compound; space group; functional; result
Li2BaSnO4; I-42m; DFT (PBEsol); "modulus of rigidity (Hill average) 31.24 GPa; Young's modulus (Voigt–Reuss–Hill average) 82.17 GPa; C11 137.7 GPa; C12 54.67 GPa; C13 48.64 GPa"
BaSrGe; F-43m; vdW-DF2; "modulus of rigidity (Hill average) 11.01 GPa; Young's modulus (Voigt–Reuss–Hill average) 28.31 GPa; C11 48.18 GPa; C12 8.93 GPa; C44 7.32 GPa; Poisson's ratio (Hill) 0.286"
LiSr2O6I; R-3; DFT (PBEsol); "modulus of rigidity (Hill average) 18.84 GPa; Young's modulus (Voigt–Reuss–Hill average) 52.69 GPa; C11 120.5 GPa; C12 82.34 GPa; C13 48.58 GPa"
Zr3PdAl3Si2; P-62m; PET-OMat-S (machine-learned potential); "modulus of rigidity (Hill average) 46.40 GPa; Young's modulus (Voigt–Reuss–Hill average) 124.5 GPa; C11 170.0 GPa; C12 115.8 GPa; C13 104.0 GPa; C33 189.1 GPa"